Within M06, MoO3-II (-1% biaxial strain in the (001) plane) is found to have a strong-absorption onset (α = 10 μm⁻¹) of 5.107 eV, an optical reflectivity at a wavelength of 589 nm of 15.49 %, a RI at 589 nm of 2.298, an Im(ñ) at 589 nm of 0.000, a RI at 193 nm of 3.123 and an Im(ñ) at 193 nm of 1.345. Experiment gives unstrained MoO3 (Pnma) a refractive index of 2.3.
Within LDA, Cs2NbO3F in No. 107 (remark: doubtful) is found to have a conduction-band effective mass of 0.40 m₀.